Simulation summary

Pnma La2TiO5(001) on P63/mmc CaIn2P2(0001) by r2SCAN+rVV10 => ideal work of separation 1.15 J/m2, shortest nearest-neighbor distance across the interface 2.07 Å, interface dipole barrier -1.34 eV
Pt(001)/MoN-terminated MoN(11−20) interface by r2SCAN+rVV10 (remark: this method failed its lab check) => ideal work of separation 4.07 J/m2, interfacial work of adhesion (bounded above by 2γ of the metal) 4.07 J/m2, wetting angle 51 °
Cmcm NbB(010) on P42/mmc PtS(101) by r2SCAN+rVV10 (remark: this method failed a lab check: work of separation) => ideal work of separation 3.71 J/m2
Im-3m Ta(110) on R-3 CaSnO3(10-14) by r2SCAN+rVV10 (remark: this method failed a lab check: work of separation) => ideal work of separation 3.15 J/m2
cubic LaB6(111)/fcc Cu(111) stack by r2SCAN+rVV10 => ideal work of separation 2.18 J/m2, shortest nearest-neighbor distance across the interface 2.05 Å, contact potential across the interface -1.01 eV
tetragonal Ba2ZnN2(001)/orthorhombic Mg2SiO4(101) stack by r2SCAN+rVV10 => ideal work of separation 1.77 J/m2, shortest nearest-neighbor distance across the interface 1.95 Å, interface dipole barrier -0.05 eV
cubic Laves phase ZrW2(111)/hexagonal BN(0001) stack by r2SCAN+rVV10 (remark: this method failed a lab check: work of separation) => ideal work of separation 0.65 J/m2
C-type Dy2O3(110)/orthorhombic perovskite NaMgF3(001) stack by r2SCAN+rVV10 => ideal work of separation 1.12 J/m2, shortest nearest-neighbor distance across the interface 2.07 Å, interface dipole barrier -1.04 eV
cubic PbS(100)/rhombohedral CaPdF6(11-20) stack by r2SCAN+rVV10 => ideal work of separation 1.04 J/m2, shortest nearest-neighbor distance across the interface 2.23 Å, interface dipole barrier -2.45 eV
Pb(111)/Ta-terminated tungsten carbide-structured TaN(10−12) interface by r2SCAN+rVV10 => ideal work of separation 2.28 J/m2, interfacial work of adhesion (bounded above by 2γ of the metal) 0.93 J/m2, wetting angle 0 °, metal–substrate distance 2.21 Å
body-centered cubic Mo(110)/D03 Fe3Si(110) stack by r2SCAN+rVV10 => ideal work of separation 4.96 J/m2, shortest nearest-neighbor distance across the interface 2.49 Å, contact potential across the interface -0.28 eV
hexagonal Yb3Si5(10-10)/rhombohedral Al2O3(0001) stack by r2SCAN+rVV10 (remark: this method failed a lab check: work of separation) => ideal work of separation 1.45 J/m2
body-centered cubic Nb(100)/orthorhombic CrB(010) stack by r2SCAN+rVV10 => ideal work of separation 5.16 J/m2, shortest nearest-neighbor distance across the interface 2.42 Å, contact potential across the interface -0.50 eV
tetragonal CuGaSe2(110)/palmierite-type Ba3V2O8(01-12) stack by r2SCAN+rVV10 => ideal work of separation 0.83 J/m2, shortest nearest-neighbor distance across the interface 1.90 Å, interface dipole barrier 2.11 eV
cubic ScAl3(100)/orthorhombic PtSi(011) stack by r2SCAN+rVV10 => ideal work of separation 2.44 J/m2, shortest nearest-neighbor distance across the interface 2.48 Å, contact potential across the interface -1.24 eV
cubic FeCo(110)/hexagonal Nd2O3(01-11) stack by r2SCAN+rVV10 (remark: this method failed a lab check: work of separation) => ideal work of separation 1.48 J/m2